Relaxed structures from a DFT study of Sn substituting for Au at the Σ9 (221)[1-10] symmetric tilt grain boundary in fcc Au; one Sn atom per 0.51 nm² of boundary, pulled along its normal at 0 K with the lateral lattice held, 76-site bicrystal 5.8 Å across at its narrowest with boundaries 13 Å apart

They can include metastable forms, forms that only their symmetry keeps from distorting, and reference structures, such as a clean host or a free molecule. Many lattices were held, and may come from another functional. Learned potentials proposed many of the starting structures, and made any amorphous part.

A periodic cell (76 Au atoms), relaxed in PBEsol with the lattice held, which leaves a tensile stress of 13.2 GPa along z:
76
Lattice="5.7728 0 0 2.8864 8.6592 0 0 0 30.5174" pbc="T T T"
Au 2.203 1.45 0.537
Au 5.088 1.45 0.537
Au 3.653 3.789 1.576
Au 6.54 3.789 1.576
Au 2.203 6.25 2.084
Au 5.089 6.25 2.082
Au 0.758 0.036 2.81
Au 3.644 0.036 2.81
Au 2.196 2.449 3.777
Au 5.082 2.45 3.777
Au 3.613 5.034 4.494
Au 6.499 5.034 4.493
Au 5.05 7.542 5.209
Au 7.936 7.543 5.209
Au 0.725 1.37 6.088
Au 3.612 1.369 6.088
Au 2.156 3.962 6.816
Au 5.042 3.962 6.816
Au 3.605 6.489 7.616
Au 6.49 6.488 7.615
Au 2.163 0.354 8.421
Au 5.049 0.353 8.421
Au 3.591 2.945 9.147
Au 6.478 2.944 9.147
Au 2.158 5.434 10.021
Au 5.046 5.434 10.02
Au 3.594 7.943 10.742
Au 6.48 7.942 10.743
Au 2.123 1.869 11.459
Au 5.01 1.87 11.459
Au 3.563 4.285 12.422
Au 6.449 4.285 12.422
Au 5.004 6.727 13.154
Au 7.891 6.728 13.154
Au 0.667 0.529 13.66
Au 3.553 0.529 13.659
Au 2.117 2.868 14.695
Au 5.003 2.87 14.694
Au 3.559 7.198 15.799
Au 6.445 7.198 15.799
Au 2.11 4.858 16.833
Au 4.996 4.858 16.833
Au 3.562 2.397 17.342
Au 6.448 2.397 17.341
Au 5.006 8.615 18.073
Au 7.892 8.614 18.073
Au 3.565 6.197 19.032
Au 6.452 6.198 19.031
Au 2.149 3.61 19.751
Au 5.036 3.61 19.751
Au 0.714 1.103 20.476
Au 3.599 1.103 20.475
Au 5.035 7.272 21.346
Au 7.921 7.272 21.346
Au 3.605 4.681 22.072
Au 6.491 4.68 22.072
Au 2.159 2.158 22.882
Au 5.046 2.157 22.882
Au 3.599 8.292 23.678
Au 6.486 8.292 23.678
Au 2.17 5.701 24.401
Au 5.057 5.701 24.402
Au 3.609 3.216 25.287
Au 6.494 3.216 25.285
Au 2.171 0.707 26
Au 5.058 0.707 26
Au 3.641 6.781 26.713
Au 6.526 6.78 26.713
Au 2.203 4.367 27.683
Au 5.089 4.367 27.683
Au 0.76 1.922 28.412
Au 3.646 1.922 28.412
Au 5.097 8.119 28.914
Au 7.983 8.119 28.914
Au 3.648 5.78 29.956
Au 6.535 5.78 29.955

A periodic cell (76 Au atoms), relaxed in PBEsol with the lattice held, which leaves a tensile stress of 13.8 GPa along z:
76
Lattice="5.7728 0 0 2.8864 8.6592 0 0 0 30.9155" pbc="T T T"
Au 2.209 1.355 0.53
Au 5.095 1.354 0.531
Au 3.654 3.683 1.605
Au 6.541 3.683 1.604
Au 2.201 6.14 2.13
Au 5.089 6.14 2.133
Au 3.647 8.598 2.852
Au 6.533 8.599 2.851
Au 2.199 2.364 3.829
Au 5.086 2.362 3.829
Au 3.614 4.958 4.563
Au 6.501 4.958 4.564
Au 5.052 7.479 5.286
Au 7.938 7.478 5.287
Au 0.728 1.325 6.162
Au 3.615 1.325 6.164
Au 2.155 3.937 6.914
Au 5.041 3.936 6.914
Au 3.607 6.482 7.72
Au 6.494 6.483 7.719
Au 2.165 0.369 8.524
Au 5.051 0.372 8.524
Au 3.589 2.984 9.277
Au 6.476 2.984 9.277
Au 2.157 5.49 10.153
Au 5.044 5.491 10.15
Au 3.593 8.013 10.877
Au 6.479 8.014 10.877
Au 2.118 1.95 11.613
Au 5.005 1.95 11.613
Au 3.553 4.372 12.589
Au 6.439 4.374 12.585
Au 4.998 6.831 13.311
Au 7.884 6.831 13.308
Au 0.662 0.631 13.837
Au 3.548 0.631 13.836
Au 2.106 2.958 14.913
Au 4.993 2.96 14.91
Au 3.552 7.29 15.989
Au 6.439 7.29 15.988
Au 2.107 4.962 17.062
Au 4.993 4.961 17.061
Au 3.557 2.503 17.592
Au 6.444 2.503 17.59
Au 2.111 0.045 18.313
Au 4.997 0.045 18.31
Au 3.563 6.281 19.286
Au 6.449 6.281 19.286
Au 2.149 3.687 20.022
Au 5.035 3.685 20.023
Au 0.715 1.165 20.747
Au 3.601 1.164 20.747
Au 5.035 7.317 21.622
Au 7.921 7.315 21.621
Au 3.607 4.703 22.375
Au 6.494 4.702 22.375
Au 2.166 2.155 23.18
Au 5.052 2.156 23.181
Au 3.602 8.268 23.984
Au 6.488 8.269 23.984
Au 2.171 5.657 24.737
Au 5.057 5.657 24.736
Au 3.609 3.152 25.613
Au 6.496 3.151 25.611
Au 2.173 0.629 26.335
Au 5.06 0.629 26.334
Au 3.645 6.694 27.071
Au 6.53 6.694 27.072
Au 2.208 4.271 28.045
Au 5.094 4.27 28.046
Au 0.763 1.813 28.769
Au 3.649 1.813 28.767
Au 5.1 8.015 29.295
Au 7.987 8.013 29.295
Au 3.656 5.685 30.372
Au 6.542 5.684 30.367

A periodic cell (76 Au atoms), relaxed in PBEsol with the lattice held, which leaves a tensile stress of 14.0 GPa along z:
76
Lattice="5.7728 0 0 2.8864 8.6592 0 0 0 31.1145" pbc="T T T"
Au 2.223 1.323 0.529
Au 5.109 1.323 0.527
Au 3.664 3.641 1.619
Au 6.55 3.642 1.616
Au 2.212 6.095 2.161
Au 5.099 6.096 2.159
Au 3.654 8.553 2.886
Au 6.541 8.554 2.885
Au 2.206 2.32 3.85
Au 5.094 2.322 3.851
Au 3.614 4.917 4.598
Au 6.5 4.919 4.599
Au 5.049 7.448 5.336
Au 7.935 7.446 5.336
Au 0.735 1.307 6.201
Au 3.621 1.307 6.2
Au 2.15 3.928 6.966
Au 5.036 3.929 6.966
Au 3.596 6.486 7.775
Au 6.482 6.486 7.774
Au 2.168 0.386 8.578
Au 5.054 0.386 8.579
Au 3.585 3.004 9.345
Au 6.472 3.005 9.344
Au 2.155 5.522 10.213
Au 5.041 5.523 10.214
Au 3.595 8.053 10.944
Au 6.481 8.052 10.944
Au 2.118 1.989 11.695
Au 5.004 1.988 11.695
Au 3.556 4.415 12.661
Au 6.443 4.414 12.662
Au 5.001 6.875 13.381
Au 7.887 6.874 13.382
Au 0.665 0.668 13.929
Au 3.552 0.668 13.931
Au 2.11 2.986 15.02
Au 4.996 2.986 15.019
Au 3.552 7.314 16.081
Au 6.438 7.316 16.086
Au 2.107 4.998 17.172
Au 4.993 4.998 17.171
Au 3.557 2.545 17.721
Au 6.444 2.546 17.721
Au 2.114 0.086 18.442
Au 5.001 0.086 18.444
Au 3.561 6.319 19.407
Au 6.447 6.319 19.407
Au 2.15 3.724 20.161
Au 5.036 3.725 20.16
Au 0.712 1.195 20.893
Au 3.598 1.197 20.892
Au 5.03 7.337 21.756
Au 7.917 7.337 21.756
Au 3.611 4.717 22.526
Au 6.497 4.717 22.525
Au 2.156 2.159 23.331
Au 5.043 2.159 23.333
Au 3.595 8.26 24.133
Au 6.482 8.261 24.134
Au 2.179 5.641 24.902
Au 5.066 5.64 24.902
Au 3.608 3.121 25.77
Au 6.495 3.121 25.77
Au 2.173 0.59 26.501
Au 5.06 0.588 26.501
Au 3.652 6.653 27.252
Au 6.538 6.652 27.254
Au 2.216 4.225 28.22
Au 5.102 4.226 28.219
Au 0.771 1.766 28.941
Au 3.658 1.765 28.939
Au 5.108 7.972 29.488
Au 7.996 7.971 29.488
Au 3.669 5.653 30.578
Au 6.555 5.652 30.574

A periodic cell (76 Au atoms), relaxed in RPBE with the lattice held, which leaves a tensile stress of 0.2 GPa along z:
76
Lattice="5.9373 0 0 2.9687 8.906 0 0 0 27.293" pbc="T T T"
Au 2.223 2.36 0.626
Au 5.192 2.36 0.625
Au 3.711 4.778 1.311
Au 6.68 4.779 1.311
Au 5.19 7.262 1.864
Au 8.159 7.263 1.864
Au 0.737 0.751 2.564
Au 3.706 0.751 2.565
Au 2.222 3.231 3.387
Au 5.191 3.231 3.386
Au 3.708 5.733 4.071
Au 6.676 5.732 4.071
Au 5.189 8.194 4.69
Au 8.158 8.193 4.691
Au 0.737 1.731 5.432
Au 3.706 1.73 5.432
Au 2.221 4.211 6.15
Au 5.189 4.211 6.149
Au 3.707 6.676 6.824
Au 6.676 6.677 6.823
Au 2.225 0.237 7.497
Au 5.194 0.237 7.498
Au 3.709 2.717 8.216
Au 6.677 2.717 8.215
Au 2.224 5.161 8.956
Au 5.194 5.16 8.957
Au 3.708 7.622 9.576
Au 6.676 7.622 9.576
Au 2.224 1.217 10.261
Au 5.193 1.217 10.261
Au 3.709 3.697 11.083
Au 6.677 3.697 11.083
Au 2.225 6.091 11.782
Au 5.194 6.091 11.784
Au 3.703 8.574 12.335
Au 6.672 8.575 12.336
Au 2.224 2.087 13.022
Au 5.193 2.086 13.022
Au 3.708 6.54 14.272
Au 6.678 6.54 14.272
Au 2.218 4.122 14.957
Au 5.188 4.122 14.957
Au 0.741 1.639 15.511
Au 3.71 1.639 15.511
Au 5.193 8.151 16.211
Au 8.162 8.151 16.211
Au 3.708 5.67 17.033
Au 6.676 5.67 17.033
Au 2.223 3.169 17.717
Au 5.192 3.169 17.717
Au 0.741 0.707 18.337
Au 3.709 0.708 18.338
Au 5.192 7.17 19.078
Au 8.161 7.171 19.078
Au 3.709 4.69 19.796
Au 6.678 4.691 19.795
Au 2.223 2.224 20.47
Au 5.192 2.224 20.47
Au 3.705 8.664 21.145
Au 6.673 8.664 21.144
Au 2.222 6.184 21.862
Au 5.191 6.183 21.861
Au 3.706 3.74 22.603
Au 6.675 3.741 22.603
Au 2.223 1.279 23.224
Au 5.192 1.278 23.223
Au 3.707 7.683 23.908
Au 6.676 7.683 23.907
Au 2.223 5.203 24.729
Au 5.192 5.203 24.729
Au 3.707 2.809 25.429
Au 6.676 2.81 25.43
Au 2.23 0.325 25.983
Au 5.199 0.325 25.983
Au 3.709 6.813 26.668
Au 6.677 6.813 26.668

A periodic cell (76 Au atoms), relaxed in RPBE with the lattice held, which leaves a tensile stress of 3.3 GPa along z:
76
Lattice="5.9373 0 0 2.9687 8.906 0 0 0 28.1118" pbc="T T T"
Au 2.243 2.34 0.624
Au 5.212 2.341 0.623
Au 3.737 4.775 1.4
Au 6.705 4.775 1.4
Au 5.21 7.254 1.923
Au 8.179 7.252 1.926
Au 0.754 0.748 2.655
Au 3.723 0.749 2.655
Au 2.236 3.212 3.482
Au 5.205 3.212 3.482
Au 3.716 5.709 4.224
Au 6.685 5.709 4.224
Au 5.196 8.182 4.827
Au 8.164 8.183 4.828
Au 0.741 1.731 5.597
Au 3.709 1.731 5.597
Au 2.221 4.202 6.347
Au 5.19 4.201 6.348
Au 3.704 6.677 7.028
Au 6.673 6.678 7.028
Au 2.218 0.248 7.709
Au 5.187 0.248 7.709
Au 3.7 2.719 8.46
Au 6.668 2.718 8.46
Au 2.213 5.172 9.228
Au 5.182 5.173 9.229
Au 3.692 7.645 9.832
Au 6.661 7.646 9.832
Au 2.205 1.236 10.575
Au 5.175 1.236 10.575
Au 3.688 3.699 11.4
Au 6.657 3.699 11.4
Au 2.202 6.103 12.129
Au 5.17 6.098 12.135
Au 3.675 8.579 12.658
Au 6.643 8.578 12.657
Au 2.2 2.107 13.431
Au 5.169 2.107 13.431
Au 3.684 6.558 14.68
Au 6.654 6.558 14.68
Au 2.192 4.124 15.457
Au 5.16 4.125 15.455
Au 0.718 1.646 15.979
Au 3.687 1.645 15.978
Au 5.175 8.151 16.711
Au 8.144 8.151 16.71
Au 3.692 5.689 17.538
Au 6.662 5.688 17.538
Au 2.213 3.192 18.281
Au 5.182 3.193 18.279
Au 0.733 0.719 18.882
Au 3.702 0.719 18.882
Au 5.188 7.172 19.652
Au 8.157 7.171 19.653
Au 3.707 4.7 20.404
Au 6.675 4.699 20.404
Au 2.223 2.223 21.084
Au 5.192 2.223 21.083
Au 3.708 8.654 21.765
Au 6.677 8.654 21.764
Au 2.226 6.183 22.515
Au 5.195 6.183 22.516
Au 3.713 3.729 23.284
Au 6.681 3.729 23.285
Au 2.232 1.255 23.889
Au 5.201 1.255 23.887
Au 3.721 7.664 24.631
Au 6.689 7.664 24.631
Au 2.238 5.201 25.456
Au 5.206 5.201 25.456
Au 3.726 2.799 26.187
Au 6.695 2.8 26.187
Au 2.251 0.321 26.713
Au 5.22 0.321 26.711
Au 3.727 6.794 27.488
Au 6.696 6.792 27.487

A periodic cell (76 Au atoms), relaxed in RPBE with the lattice held, which leaves a tensile stress of 5.3 GPa along z:
76
Lattice="5.9373 0 0 2.9687 8.906 0 0 0 28.9306" pbc="T T T"
Au 2.262 2.252 0.617
Au 5.23 2.251 0.617
Au 3.755 4.698 1.485
Au 6.724 4.699 1.486
Au 5.231 7.182 1.966
Au 8.2 7.182 1.966
Au 0.771 0.678 2.725
Au 3.739 0.679 2.727
Au 2.25 3.135 3.573
Au 5.218 3.135 3.574
Au 3.725 5.631 4.38
Au 6.694 5.631 4.379
Au 5.203 8.128 4.953
Au 8.172 8.128 4.953
Au 0.746 1.697 5.746
Au 3.715 1.697 5.746
Au 2.226 4.174 6.553
Au 5.195 4.173 6.553
Au 3.709 6.675 7.23
Au 6.677 6.675 7.23
Au 2.221 0.27 7.908
Au 5.189 0.27 7.909
Au 3.7 2.746 8.716
Au 6.669 2.746 8.715
Au 2.213 5.221 9.506
Au 5.181 5.221 9.506
Au 3.69 7.719 10.081
Au 6.659 7.718 10.081
Au 2.197 1.309 10.888
Au 5.165 1.309 10.887
Au 3.675 3.766 11.735
Au 6.643 3.766 11.734
Au 2.182 6.169 12.492
Au 5.151 6.169 12.493
Au 3.657 8.652 12.976
Au 6.626 8.652 12.975
Au 2.184 2.193 13.844
Au 5.152 2.193 13.842
Au 3.668 6.646 15.081
Au 6.637 6.645 15.08
Au 2.175 4.199 15.95
Au 5.143 4.199 15.95
Au 0.7 1.716 16.432
Au 3.669 1.716 16.432
Au 5.161 8.219 17.189
Au 8.13 8.219 17.189
Au 3.682 5.763 18.038
Au 6.651 5.763 18.037
Au 2.207 3.268 18.845
Au 5.176 3.268 18.845
Au 0.729 0.77 19.417
Au 3.698 0.77 19.416
Au 5.185 7.201 20.208
Au 8.154 7.201 20.209
Au 3.706 4.725 21.018
Au 6.675 4.726 21.019
Au 2.226 2.222 21.693
Au 5.195 2.223 21.695
Au 3.712 8.627 22.373
Au 6.68 8.626 22.371
Au 2.231 6.151 23.181
Au 5.199 6.151 23.182
Au 3.718 3.675 23.972
Au 6.687 3.675 23.973
Au 2.242 1.178 24.547
Au 5.209 1.177 24.547
Au 3.734 7.587 25.353
Au 6.703 7.588 25.354
Au 2.255 5.132 26.201
Au 5.224 5.131 26.201
Au 3.746 2.728 26.959
Au 6.715 2.729 26.96
Au 2.271 0.246 27.442
Au 5.24 0.245 27.442
Au 3.746 6.705 28.309
Au 6.714 6.703 28.309

A periodic cell (76 Au atoms), relaxed in RPBE with the lattice held, which leaves a tensile stress of 5.7 GPa along z:
76
Lattice="5.9373 0 0 2.9687 8.906 0 0 0 29.7494" pbc="T T T"
Au 2.247 2.242 0.704
Au 5.216 2.244 0.703
Au 3.741 4.834 1.62
Au 6.707 4.834 1.618
Au 5.218 7.34 1.772
Au 8.186 7.337 1.776
Au 0.765 0.671 2.841
Au 3.733 0.672 2.841
Au 2.241 3.161 3.587
Au 5.21 3.161 3.588
Au 3.727 5.48 4.707
Au 6.695 5.48 4.708
Au 5.202 8.03 5.028
Au 8.171 8.029 5.024
Au 0.74 1.708 5.765
Au 3.709 1.708 5.765
Au 2.231 4.075 6.925
Au 5.199 4.074 6.924
Au 3.705 6.677 7.433
Au 6.674 6.676 7.434
Au 2.216 0.371 7.944
Au 5.185 0.371 7.943
Au 3.707 2.736 9.102
Au 6.675 2.736 9.101
Au 2.212 5.321 9.836
Au 5.18 5.32 9.836
Au 3.688 7.871 10.16
Au 6.657 7.87 10.16
Au 2.203 1.285 11.277
Au 5.171 1.285 11.277
Au 3.678 3.777 12.025
Au 6.647 3.776 12.026
Au 2.193 6.02 13.09
Au 5.161 6.016 13.09
Au 3.671 8.522 13.248
Au 6.639 8.521 13.248
Au 2.197 2.204 14.161
Au 5.165 2.203 14.16
Au 3.682 6.657 15.578
Au 6.649 6.657 15.577
Au 2.187 4.067 16.491
Au 5.157 4.067 16.492
Au 0.71 1.562 16.646
Au 3.678 1.564 16.646
Au 5.163 8.232 17.715
Au 8.132 8.232 17.715
Au 3.685 5.742 18.459
Au 6.655 5.741 18.459
Au 2.205 3.425 19.582
Au 5.173 3.425 19.583
Au 0.729 0.875 19.902
Au 3.697 0.874 19.899
Au 5.19 7.191 20.635
Au 8.159 7.192 20.634
Au 3.697 4.828 21.801
Au 6.666 4.828 21.802
Au 2.221 2.226 22.307
Au 5.189 2.226 22.306
Au 3.715 8.53 22.809
Au 6.684 8.53 22.809
Au 2.224 6.167 23.977
Au 5.192 6.167 23.976
Au 3.715 3.578 24.712
Au 6.683 3.578 24.713
Au 2.242 1.026 25.029
Au 5.21 1.026 25.029
Au 3.725 7.615 26.152
Au 6.693 7.615 26.154
Au 2.248 5.125 26.899
Au 5.215 5.123 26.898
Au 3.734 2.886 27.968
Au 6.702 2.888 27.971
Au 2.255 0.383 28.119
Au 5.224 0.383 28.118
Au 3.73 6.699 29.037
Au 6.7 6.697 29.037

A periodic cell (76 Au atoms), relaxed in RPBE with the lattice held, which leaves a tensile stress of 4.0 GPa along z:
76
Lattice="5.9373 0 0 2.9687 8.906 0 0 0 30.5682" pbc="T T T"
Au 2.252 1.409 0.553
Au 5.22 1.408 0.553
Au 5.224 7.531 1.343
Au 8.193 7.53 1.343
Au 3.739 5.193 2.227
Au 6.707 5.193 2.227
Au 0.777 0.602 2.991
Au 3.746 0.602 2.992
Au 2.245 3.172 3.675
Au 5.214 3.173 3.677
Au 3.736 5.435 5.055
Au 6.705 5.435 5.055
Au 5.215 8.028 5.243
Au 8.183 8.028 5.243
Au 0.739 1.699 5.794
Au 3.708 1.7 5.795
Au 2.23 3.949 7.188
Au 5.198 3.947 7.187
Au 3.711 6.677 7.607
Au 6.68 6.674 7.608
Au 2.206 0.511 8.048
Au 5.175 0.511 8.049
Au 3.697 2.767 9.445
Au 6.666 2.767 9.445
Au 2.196 5.322 10.007
Au 5.165 5.323 10.004
Au 3.672 7.905 10.161
Au 6.641 7.905 10.161
Au 2.191 1.268 11.533
Au 5.16 1.268 11.533
Au 3.661 3.819 12.286
Au 6.629 3.819 12.286
Au 3.665 8.157 12.987
Au 6.633 8.157 12.986
Au 2.18 5.832 13.895
Au 5.148 5.832 13.896
Au 2.189 3.083 14.757
Au 5.157 3.083 14.757
Au 3.672 7.537 15.791
Au 6.64 7.537 15.79
Au 0.698 1.379 16.652
Au 3.667 1.379 16.652
Au 2.183 3.703 17.562
Au 5.151 3.703 17.562
Au 5.146 8.274 18.262
Au 8.114 8.272 18.261
Au 3.677 5.723 19.012
Au 6.646 5.722 19.012
Au 2.19 3.457 20.39
Au 5.158 3.458 20.391
Au 0.713 0.875 20.548
Au 3.682 0.874 20.548
Au 5.184 7.226 21.098
Au 8.153 7.227 21.097
Au 3.692 4.974 22.499
Au 6.661 4.974 22.498
Au 2.227 2.226 22.942
Au 5.195 2.221 22.94
Au 3.717 8.394 23.363
Au 6.686 8.394 23.363
Au 2.224 6.148 24.759
Au 5.193 6.149 24.758
Au 3.729 3.572 25.301
Au 6.697 3.572 25.3
Au 2.253 0.979 25.492
Au 5.222 0.98 25.492
Au 3.73 7.625 26.875
Au 6.699 7.625 26.875
Au 2.26 5.054 27.56
Au 5.229 5.053 27.558
Au 2.254 0.742 28.322
Au 5.223 0.742 28.322
Au 3.74 3.078 29.208
Au 6.709 3.078 29.208
Au 3.734 5.862 29.997
Au 6.702 5.862 29.997
